DFT results

Crystal & Space group & Functional & Harmonic mean of the directional hole effective masses [m₀] \\
\hline
Sr$_{2}$In$_{2}$Se$_{5}$ & Ima2, #46 & DFT (PBEsol) & 0.391 \\